{"compound": "Sb2Te2O7", "space_group": "C2/m", "method": "HSE06+BSE", "binding energy of the first direct exciton [eV]": 0.626, "RI at 589 nm (incl. excitons)": 2.300}
{"compound": "In2GaNAs2", "space_group": "P3m1", "method": "r2SCAN", "DOS near E_F (about ±0.2 eV) [states/eV per atom]": 0.085}
{"compound": "Sn2Pb3Si3", "space_group": "Cmm2", "method": "PBEsol", "remark": "without LO-TO splitting", "maximum zone-center phonon frequency (no LO-TO splitting) [cm-1]": 370}
{"compound": "Ta3NbW2", "space_group": "P4/mmm", "method": "HISS", "calculated energy band gap [eV]": 0.0}